First-principles data

[DFT (LDA)] Rb4ZnCdPbSn in Cm, monoclinic (remark: doubtful: the gap is so narrow that the bands may be inverted): CBM effective mass = 0.30 mₑ
[r²SCAN+rVV10] NaAg3ZrSeS3 in R3m, rhombohedral: CBM effective mass = 0.33 mₑ
[r²SCAN+rVV10] BaSrCrO4 in P21/m: CBM effective mass = 1.34 mₑ
[TPSS] Ba2As5P in Cm, monoclinic: CBM effective mass = 0.35 mₑ
[DFT (LDA)] Zr4I4Br3Cl in P1, triclinic (remark: doubtful: the gap is so narrow that the bands may be inverted): CBM effective mass = 0.54 mₑ
[DFT-PBEsol] K8Au4P2BiSb in Imm2, orthorhombic: CBM effective mass = 0.32 mₑ
[HSEsol] In4AlP5 in I-4m2: CBM effective mass = 0.11 mₑ
[DFT (r2SCAN)] HfTiS4 (hafnium titanium sulfide) in P2_1, monoclinic: CBM effective mass = 0.77 mₑ
[DFT-PBEsol] MoW3Os2Te8 in P1 (remark: doubtful: the gap is so narrow that the bands may be inverted): CBM effective mass = 0.63 mₑ
[DFT-PBEsol] SrCaMgAsSb in Cmc21: CBM effective mass = 0.28 mₑ
[DFT (r2SCAN)] Tl2ZnSnSe4 in I-42m: CBM effective mass = 0.40 mₑ
[DFT-PBEsol] CsBrCl2 in P63/mmc: CBM effective mass = 1.49 mₑ
[rVV10] Sn2NiF6 (tin nickel fluoride) in P-3, trigonal, ultrathin sheet, 1 ML: CBM effective mass = 3.08 mₑ
[r²SCAN+D3(BJ)] InSiS3 in C2/m, monoclinic, ultrathin sheet, 2-layer slab: CBM effective mass = 0.51 mₑ
[HLE16] RaAg2SiSe4 in I222, orthorhombic: CBM effective mass = 0.31 mₑ
[DFT (r2SCAN)] RbKSr2Bi2 intermetallic in P4mm, tetragonal: CBM effective mass = 0.19 mₑ
[DFT-PBEsol] In2S2Se in R-3m: CBM effective mass = 0.23 mₑ
[r²SCAN+D3(BJ)] In2S3 (indium sulfide) in Cm, monoclinic (remark: doubtful): CBM effective mass = 0.42 mₑ
[TASK] Li2RaSnSe4 (lithium radium tin selenide) in I-42m, tetragonal: CBM effective mass = 0.59 mₑ
[r²SCAN+D3(BJ)] Ca5ZnO6 (calcium zinc oxide) in C2/m, monoclinic: CBM effective mass = 0.43 mₑ
[N12] CdMn2Br6 (cadmium manganese bromide) in C2/m, monoclinic: CBM effective mass = 1.88 mₑ
[hybrid DFT (HSE06)] Ir4Sb4TeS3 in R3 (remark: doubtful): CBM effective mass = 0.62 mₑ
[r²SCAN+D3(BJ)] Ga4Al4TeSe3S4 in P3m1, trigonal: CBM effective mass = 0.52 mₑ
[DFT-PBEsol] Cs2PtHgBr6 (cesium platinum mercury bromide) in I4/mmm, tetragonal: CBM effective mass = 0.13 mₑ